hexagonal zinc telluride in #186, P(Te), site fraction 1/18
functional: r2SCAN+SOC
remark: doubtful: it includes the strain energy of another functional's geometry
ΔE_sub: 1.1 eV

Ag2CdSnSe4 in Pm, Zn substituting for Cd, 1 in 4
functional: r2SCAN+D3(BJ)
remark: doubtful: it includes the strain energy of another functional's geometry
ΔE_sub: -0.3 eV

C2 N3 Nb3 V2 in #156, Ta(Nb) (site 1 of 3), site fraction 1/12
functional: BEEF-vdW
remark: doubtful: it includes the strain energy of another functional's geometry
ΔE_sub: 0.0 eV

Ag1 O8 Pd4 in #12, F(O) (site 2 of 3), site fraction 1/16
functional: PBEsol
ΔE_sub: -1.1 eV

In3Ga5P7As in Pmm2, Al substituting for Ga (site 4 of 5), 1 in 10
functional: r2SCAN+rVV10
ΔE_sub: -0.4 eV

Ba2 Bi2 Zn1 in #15, Hg(Zn), site fraction 1/6
functional: HSE06
ΔE_sub: 0.2 eV

Ge4 Si3 in #8, C(Ge) (site 6 of 8), site fraction 1/24
functional: r2SCAN
ΔE_sub: 1.8 eV

Ir1 Ni3 Sn4 Sr2 in #115, Pd(Ni) (4-fold site), site fraction 1/12
functional: r2SCAN+rVV10
ΔE_sub: -1.0 eV